{"formula": "Mg6Zn2GaN", "sg": "P4/mmm", "xc": "r2SCAN", "calculated band gap E_g [eV]": 0.0}
{"formula": "HfTiSiGe", "sg": "Pm", "case": "under biaxial strain of -2% in the (001) plane", "xc": "PBEsol", "calculated band gap E_g [eV]": 0.0}
{"formula": "PbMgSSe", "sg": "R3m", "xc": "PBEsol0", "calculated band gap E_g [eV]": 3.0}
{"formula": "Sc2InAlN4", "sg": "P2/m", "case": "under biaxial strain of -1% in the (010) plane", "xc": "PBE", "calculated band gap E_g [eV]": 1.4}
{"formula": "NaLaSn2O6", "sg": "Fm-3m", "case": "P = 2.5 GPa", "xc": "r2SCAN0", "calculated band gap E_g [eV]": 5.0}
{"formula": "LaYAl2O6", "sg": "R32", "xc": "HSE06", "calculated band gap E_g [eV]": 6.3}
{"formula": "Al2TeS", "sg": "Fmmm", "xc": "r2SCAN+rVV10", "calculated band gap E_g [eV]": 0.0}
{"formula": "HfGeSi4N8", "sg": "I-4", "xc": "PBE", "calculated band gap E_g [eV]": 2.5}
{"formula": "InAl3O6", "sg": "R3", "xc": "GW (G0W0@PBE)", "calculated band gap E_g [eV]": 5.6}
{"formula": "SnSi4Ge5", "sg": "Cm", "case": "-3% [001] uniaxial strain, lateral dimensions fixed", "xc": "LDA", "calculated band gap E_g [eV]": 0.2}
{"formula": "GeCO4", "sg": "P2", "xc": "HSE06@PBE", "calculated band gap E_g [eV]": 5.9}
{"formula": "IrWO5", "sg": "I4mm", "xc": "PBE", "calculated band gap E_g [eV]": 0.0}
{"formula": "Pd2AgAu", "sg": "Fm-3m", "xc": "LDA", "calculated band gap E_g [eV]": 0.0}
{"formula": "Au4InBi", "sg": "R3", "case": "+1.5% uniaxial strain along [0001]", "xc": "PBEsol", "calculated band gap E_g [eV]": 0.0}
{"formula": "cubic lead(II) zirconate", "sg": "Pm-3m", "xc": "AM05", "calculated band gap E_g [eV]": 2.3}
{"formula": "Bi2S3", "case": "sheet", "xc": "HSE06", "calculated band gap E_g [eV]": 1.7}